Compound; Symmetry; System; Method; Result; experiment
rocksalt silver fluoride; -; -; PBE; "theoretical density 6.684 g/cm3; ⟨d_NN⟩ 2.507 Å; lattice parameter a 5.014 Å; mean bond length between the F site and its 6 nearest neighbours 2.507 Å"; density 7.076 g/cm³ (293 K), a = 4.92 Å (cF8)
monoclinic Ag4PdNiSn2; Pm, no. 6; under biaxial strain of -2% in the (001) plane; PBEsol; average volume per atom 16 Å^3/atom; -